DFT results

formula  case  functional  remark  ΔE relative to wurtzite [meV per formula unit]
layered hexagonal GaN co-doped with 8.33 cat% Zn and 4.17 cat% Nb, held flat  stress-free, one quasi-random Ga42Zn4Nb2N48 cell  DFT (LDA)  not checked against measurements  407.1
zincblende Al0.75Sc0.25N with 12.5% B cation substitution  stress-free, one quasi-random Al30Sc12B6N48 cell  HSE06 on r2SCAN+rVV10 geometries  not checked against measurements  86.1
Lu-doped rocksalt Ga0.75Sc0.25N with 16.7% of the cation sites substituted  stress-free, one quasi-random Ga28Sc12Lu8N48 cell  HSE06 on r2SCAN+rVV10 geometries  the same calculation in r2SCAN+rVV10 missed its lab check  332.0
rock salt AlN with Ca on 8.33% of the cation sites and O on 8.33% of the anion sites  stress-free, one quasi-random Al44Ca4N44O4 cell  DFT-PBEsol  the same calculation in r2SCAN+rVV10 missed its lab check  220.0
layered hexagonal AlN (layers constrained to be planar) doped with 18.8% Zn on the cation sublattice and charge-compensated by 6.25% vacancies on the N sublattice  stress-free, one quasi-random Al39Zn9N45 cell  DFT (LDA)  not checked against measurements  142.4
sphalerite-structure Al0.83Sc0.17N substituted with oxygen on 12.5% of the anion sites and compensating metal vacancies on 4.17% of the cation sites  stress-free, one quasi-random Al38Sc8N42O6 cell  DFT (LDA)  not checked against measurements  66.6
B-doped rocksalt GaN with 2.08% of the cation sites substituted  stress-free, one quasi-random Ga47BN48 cell  DFT-r2SCAN  the same calculation in r2SCAN+rVV10 missed its lab check  938.2
Lu-doped rocksalt AlN with 4.17% of the cation sites substituted  stress-free, one quasi-random Al46Lu2N48 cell  HSE06 on r2SCAN+rVV10 geometries  the same calculation in r2SCAN+rVV10 missed its lab check  305.9
zincblende Al0.75Sc0.25N with 16.7% Ga cation substitution  stress-free, one quasi-random Al28Sc12Ga8N48 cell  HSE06 on r2SCAN+rVV10 geometries  not checked against measurements  93.9
AlN in the flat-layer P6_3/mmc-type hexagonal structure (planarity imposed), 25% of cation sites occupied by B  stress-free, one quasi-random Al36B12N48 cell  DFT-r2SCAN  not checked against measurements  287.8
planar-constrained layered hexagonal phase of GaN with scandium occupying entire c-axis columns at a cation fraction of 33.3%  stress-free, Ga32Sc16N48 cell  r2SCAN+rVV10  not checked against measurements  211.7
rock salt ZnO with Li on 8.33% of the cation sites and Ga on 8.33% of the cation sites  stress-free, one quasi-random Zn40Li4Ga4O48 cell  HSE06 on r2SCAN+rVV10 geometries  the same calculation in r2SCAN+rVV10 missed its lab check  192.8
Mg-doped rocksalt ZnO with 25% of the cation sites substituted  stress-free, one quasi-random Zn36Mg12O48 cell  DFT-r2SCAN  the same calculation in r2SCAN+rVV10 missed its lab check  97.2
zinc blende Al0.67Sc0.33N with Lu on 2.08% of the cation sites  stress-free, one quasi-random Al31Sc16LuN48 cell  DFT-PBEsol  not checked against measurements  106.5
sphalerite-type GaN with Mg and Zr occupying 8.33% and 8.33% of the cation sublattice, respectively  stress-free, one quasi-random Ga40Mg4Zr4N48 cell  DFT-PBEsol  not checked against measurements  17.4
zincblende GaN with 25% Sc cation substitution  stress-free, one quasi-random Ga36Sc12N48 cell  r2SCAN+rVV10  not checked against measurements  35.0
layered hexagonal (held flat) AlN with Zn on 25% of the cation sites and Ta on 12.5% of the cation sites  stress-free, one quasi-random Al30Zn12Ta6N48 cell  HSE06 on r2SCAN+rVV10 geometries  not checked against measurements  159.6
Cd-doped rocksalt ZnO with 16.7% of the cation sites substituted  stress-free, one quasi-random Zn40Cd8O48 cell  DFT-PBEsol  the same calculation in r2SCAN+rVV10 missed its lab check  202.0
Al0.75Sc0.25N in the flat-layer P6_3/mmc-type hexagonal structure (planarity imposed), 4.17% of cation sites occupied by B  stress-free, one quasi-random Al34Sc12B2N48 cell  DFT (LDA)  not checked against measurements  90.2
layered hexagonal (held flat) ZnO with Sr on 4.17% of the cation sites  stress-free, one quasi-random Zn46Sr2O48 cell  DFT (LDA)  not checked against measurements  129.3
layered hexagonal (held flat) GaN with Sc on 8.33% of the cation sites  stress-free, one quasi-random Ga44Sc4N48 cell  DFT (LDA)  not checked against measurements  402.7
layered hexagonal (held flat) AlN with Mg on 12.5% of the cation sites and Si on 12.5% of the cation sites  stress-free, one quasi-random Al36Mg6Si6N48 cell  r2SCAN+rVV10  not checked against measurements  221.0
Ga0.75Sc0.25N in the flat-layer P6_3/mmc-type hexagonal structure (planarity imposed), 16.7% of cation sites occupied by B  stress-free, one quasi-random Ga28Sc12B8N48 cell  HSE06 on r2SCAN+rVV10 geometries  not checked against measurements  221.8
Ga-doped rocksalt Al0.75Sc0.25N with 25% of the cation sites substituted  stress-free, one quasi-random Al24Sc12Ga12N48 cell  r2SCAN+rVV10  this method missed its lab check  280.0
zincblende ZnO with 4.17% Cd cation substitution  stress-free, one quasi-random Zn46Cd2O48 cell  DFT-PBEsol  not checked against measurements  14.2
sphalerite-type AlN with Zn and Hf occupying 8.33% and 8.33% of the cation sublattice, respectively  stress-free, one quasi-random Al40Zn4Hf4N48 cell  HSE06 on r2SCAN+rVV10 geometries  not checked against measurements  44.6
zincblende Al0.67Sc0.33N with 8.33% In cation substitution  stress-free, one quasi-random Al28Sc16In4N48 cell  DFT-r2SCAN  not checked against measurements  93.6
Lu-doped rocksalt Ga0.75Sc0.25N with 4.17% of the cation sites substituted  stress-free, one quasi-random Ga34Sc12Lu2N48 cell  DFT-r2SCAN  the same calculation in r2SCAN+rVV10 missed its lab check  489.3
zincblende Al0.75Sc0.25N with 12.5% Y cation substitution  stress-free, one quasi-random Al30Sc12Y6N48 cell  r2SCAN+rVV10  not checked against measurements  123.2
rocksalt Al0.75Sc0.25N co-doped with 4.17% Mg on the cation sublattice and 4.17% O on the anion sublattice  stress-free, one quasi-random Al34Sc12Mg2N46O2 cell  HSE06 on r2SCAN+rVV10 geometries  the same calculation in r2SCAN+rVV10 missed its lab check  151.1
layered hexagonal AlN co-doped with 4.17 cat% Li and 4.17 cat% V, held flat  stress-free, one quasi-random Al44Li2V2N48 cell  r2SCAN+rVV10  not checked against measurements  159.9
rock salt AlN with Mg on 4.17% of the cation sites and O on 4.17% of the anion sites  stress-free, one quasi-random Al46Mg2N46O2 cell  r2SCAN+rVV10  this method missed its lab check  274.7